## EI fragmentation TeF + e⁻ → F⁺ + Te + 2e⁻ in the gas phase
PBE0-D3(BJ)//ωB97X-D3(BJ) results
remark: not checked against measurements
thermodynamic energy threshold E_thr at 0 K: 20.86 eV

## amorphous 2:1:2 indium-gallium-zinc oxide, In atom (neighbours O at 2.08, 2.08, 2.10 and 2.11 Å; nearest metal Zn at 3.23 Å; 4.71 Å from the defect) at an O vacancy (charge +1; the missing O was bonded to 1 In, 1 Ga and 1 Zn; nearest metals Ga at 1.7 Å, Zn at 1.9 Å, In at 2.1 Å, Zn at 3.3 Å and In at 3.4 Å)
r2SCAN results
remark: not checked against measurements; a learned potential made the glass; this method's Ga and In couplings were 30 to 70% too small in two measured radicals; the isotropic part lacks core polarization; this form is never the stable one in HSE06
isotropic part of the ¹¹⁵In hyperfine tensor: 128 MHz
principal value of A(¹¹⁵In) with the smallest magnitude: 125 MHz
intermediate-magnitude principal value of the ¹¹⁵In hyperfine tensor: 125 MHz
¹¹⁵In hyperfine interaction along the principal axis of strongest coupling: 134 MHz

## gas-phase dissociative electron attachment e⁻ + ReO(OMe) → Re(OMe)⁻ + O
CCSD(T)//ωB97X-D3(BJ) results
remark: not checked against measurements; some of this molecule's thresholds have a large triples correction
thermodynamic energy threshold E_thr at 0 K: 6.00 eV

## gas-phase dissociative electron attachment e⁻ + MoCp2Me → MoCpMe⁻ + Cp
B2GP-PLYP-D3(BJ)//ωB97X-D3(BJ) results
remark: not checked against measurements
thermodynamic energy threshold E_thr at 0 K: 3.80 eV

## dissociation of adsorbed SiF3N(CH3)2 into SiF2N(CH3)2* and F* on Si-terminated NiSi2(111)
harmonic transition-state theory on r2SCAN+rVV10//rev-vdW-DF2 results
remark: the same calculation in rev-vdW-DF2 missed its lab check on barriers; DFT didn't follow the whole path
log10 k_fwd (s⁻¹) at 200 °C: 5.4
log10 k_fwd (s⁻¹) at 300 °C: 6.3
log10 k_fwd (s⁻¹) at 400 °C: 7.0
log10 of the backward rate constant in site⁻¹ s⁻¹ at 300 °C and unit coverages: 2.9
common logarithm of the reaction probability per molecule striking the surface from the gas at 300 °C: -6.2

## reaction Ru(cymene)(chd)* → Ru(cyclo[C(CH(CH3)2)CHCHC(CH2)CHCH])(chd)* + H* on Ru(0001) precovered with 5.7 NH per nm², 1.59 nm² cell, chd: 1,3-cyclohexadiene, cymene: p-cymene
rev-vdW-DF2 results
length of the breaking C-H bond in the transition state: 1.40 Å
TS imaginary mode frequency with a frozen slab (absolute value): 779 1/cm
Q_ads^TS (Bader, net): -0.25 e
ZPE(TS) − ZPE(reactant state): -0.18 eV

## low-density a-InGaZnO4 (ρ = 5.53 g/cm³), Ga atom (with a share of the trapped electrons; neighbours O at 1.87, 1.87 and 1.93 Å; nearest metal In at 2.59 Å; 1.82 Å from the defect) at an O vacancy (charge 0; the missing O was bonded to 3 In and 1 Ga; nearest metals In at 1.5 Å, Ga at 1.8 Å, In at 2.6 Å, In at 2.7 Å and Ga at 3.2 Å)
HSE06 ΔSCF on r2SCAN geometries results
remark: not checked against measurements; a learned potential made the glass; includes a lasting rearrangement of the glass
Ga 2p core-level binding energy shift relative to the Ga average in the defect-free film: -0.31 eV

## isolated K⁰–Kr⁰ atom pair, lowest-energy electronic solution found, vs. two non-interacting atoms
scalar-relativistic MP2 results
remark: not checked against measurements
V(r = 2.6 Å): 0.750 eV
V(r = 2.8 Å): 0.390 eV
V(r = 3 Å): 0.214 eV
V(r = 3.25 Å): 0.113 eV
V(r = 3.5 Å): 0.066 eV

## amorphous Ta2O5 with 4.7 OH per nm², reaction O-[C4H12NSi]* + HfCl4 → O-HfCl3* + [C4H12NSi]Cl at a full inhibitor layer of bis(dimethylamino)dimethylsilane (bound by SiMe2(NMe2)2 + H* → SiC4H12N* + C2H7N; 3.1 per nm²), 1.27 nm² cell
rev-vdW-DF2//r2SCAN+rVV10 results
remark: not checked against measurements; one patch of a glass that a learned potential made; the slab has a lower form
TS energy relative to separated reactants: 1.51 eV
E_TS − E_IS, with the adsorbed state as initial state (IS): 1.91 eV
adsorbed-product state energy with respect to the isolated reactants: 0.24 eV
reaction energy to the fully separated products, referenced to the separated reactants: 0.02 eV

## aqueous-phase Mo–O bond scission in the MoO3 cluster model MoO2(OH)-OMoO2OH by CH3COOH, alternative path (not the lowest found) with the incoming ligand adding to the metal first, 3 extra explicit waters, 1 M etchant
LC-ωPBE-D3(BJ)/SMD//B3LYP-D4 results
remark: this method missed its lab check; the metal has fewer neighbors than in many solids, so may react far more easily than its film; the metal may hold too few waters; ωB97M-V's barriers on metals are below measured ones; forms with a further bridge, which can be much lower, were left out
largest free energy barrier at 25 °C measured from the reactants or any preceding minimum: 60.5 kJ/mol

## SiO2 on Si(001) (model 3), O atom (bonded to 2 Si at 1.61 to 1.66 Å with an angle of 133°; 5.2 Å from the defect's centre; 1.6 Å into the amorphous SiO2 from the interface) at a regular Si-Si bond with added F (charge -1; 0.4 Å into the Si from the interface) in a stack
HSE06 results
remark: one small model of the interface; the passivant doesn't stay bonded at the defect; the named bond stays whole, and another breaks
IAO partial charge on O in the ground state: -0.91 e

## cubic Ag (space group Fm-3m), interstitial chlorine atom
r2SCAN results
relaxation volume V_rel calculated with a supercell of 216 lattice sites: 38.9 Å3
distance from the point-defect atom to the closest silver atom: 2.50 Å
Bader charge of the Cl defect atom: -0.58 e